crystal, symmetry, case, functional, remark, result
SiC3, R3m, "neutral C vacancy (next to 4 C), under -0.75% of biaxial strain in the (0001) plane ({111} on the underlying cubic axes), 28-atom cell", WC, -, net magnetic moment of the simulation cell (spin only) 2 μ_B; maximum site-projected spin moment 0.240 μ_B
ordered InTe0.25Se0.25S0.5, "Cm, monoclinic", "nanosheet, 2 layers", r2SCAN+D3(BJ), doubtful, conduction band minimum below the vacuum level 4.14 eV
ordered Hf0.75Zr0.25O2, "I-42m, tetragonal", -, revPBE, doubtful: it includes the strain energy of another functional's geometry, ΔHf -3.35 eV per atom
ruthenium(IV) oxide, "P4_2/mnm, tetragonal", "ruthenium-site niobium, 1 in 8", DFT (PBE), -, density of states within about 0.4 eV of the Fermi energy 0.647 states/eV per atom
anatase titania, -, "oxygen-site nitrogen, under +2.4% of biaxial strain in the (001) plane, 12.5% N", DFT (PBE), -, net magnetic moment of the simulation cell (spin only) 1 μ_B
ordered Ga0.4Al0.6P(010) surface, "Cm, monoclinic", 7.7 Å film, DFT (PBEsol), -, conduction band minimum below the vacuum level 4.39 eV
In2GaP2As(010) surface, "Imm2, orthorhombic", 18.3 Å film, HSE06@PBE, -, calculated direct band gap 1.605 eV
wurtzite SnC, P63mc, "(10-10) surface, 15.4 Å film, hydrogen-capped", HSE06 hybrid DFT, -, conduction band minimum below the vacuum level 2.46 eV